DFT results

With PBEsol, we obtain for a neutral H interstitial in RbLiTe [P4/nmm] (48-atom cell, from the pure elements) a formation energy of 1.9 eV.